Calculated properties

formula & space group & case & functional & remark & result & lab value \\
\hline
orthorhombic GaAl2BN4 & Ama2, orthorhombic & - & PET-OMat-S (machine-learned potential) & - & heat of formation -1.00 eV/atom & - \\
trigonal ordered GaTe0.75S0.25 & P3m1, trigonal & -3% biaxial strain in the (0001) plane, other dimensions held & PBE0@PBE & - & theoretical minimum direct band gap 1.724 eV & - \\
trigonal ordered Ge0.25Si0.75C & P3m1, trigonal & -1% biaxial strain in the (0001) plane & r2SCAN & - & theoretical E_gap 2.29 eV & - \\
tetragonal GST124 (GeSb2Te4) & I-4m2, tetragonal & - & LDA & - & heat of formation 0.03 eV/atom & GeSb2Te4 (layered tetradymite-like, R-3m): formation enthalpy -79.14 kJ/mol (298 K, silver-saturated, extrapolated from 455-505 K, EMF of galvanic cells) \\
tetragonal TaSbSe5 & I4mm, tetragonal & - & PBEsol & - & density 3.706 g/cm³; ⟨dNN⟩ 2.487 Å; lattice constant a 6.499 Å; length of lattice vector c 14.80 Å; average distance from the Se site to its 2 nearest neighbors 2.624 Å & - \\
cubic germanium selenide (GeSe) & F-43m, cubic & - & r2SCAN & doubtful: it includes the strain energy of another functional's geometry & relative energy vs. the Pnma polymorph 330.1 meV/atom & - \\
Zn5Se4Te & Imm2 & - & optB88-vdW & - & K0 54 GPa & - \\
BiSbSe2Te & - & 2D sheet & optB86b-vdW & - & ionisation energy 5.77 eV & - \\
rhombohedral intermetallic RhPt & R-3m, rhombohedral & - & r2SCAN & - & electronic DOS in a window of about ±0.2 eV centered on the Fermi energy 1.542 states/eV per atom; mean Fermi velocity ⟨vF⟩ 4.631 10⁵ m/s & - \\
MnVBi2Br2 & Pm & - & LDA & not the ground state & heat of formation -0.16 eV/atom & - \\
hafnium tin selenide HfSnSe4 & - & 2D sheet, +2% uniaxial strain along a shortest lattice vector & PBE & doubtful & strain energy per atom 2.885 meV/atom & - \\
orthorhombic strontium iron oxide Sr4Fe4O11 & Cmmm, orthorhombic & -1% uniaxial strain along [001] & r2SCAN & - & theoretical E_gap 0.00 eV & - \\
trigonal ordered Ge0.875Si0.125 & P3m1, trigonal & +1% biaxial strain in the (0001) plane & GFN1-xTB (tight binding) & - & lowest zone-center optical phonon frequency (negative if imaginary) 42.82 cm^-1 & - \\
rhombohedral cadmium tin fluoride CdSnF6 & R-3, rhombohedral & - & PBE & - & effective mass of electrons 0.54 m0 & - \\
trigonal NbWSe3Te & P3m1, trigonal & - & PBE+D3(BJ) & - & heat of formation -0.56 eV/atom & - \\
rhombohedral ordered HgS0.5Se0.5 & R-3m, rhombohedral & - & LDA & - & lowest zone-center optical phonon frequency (negative if imaginary) -61.50 cm^-1 & - \\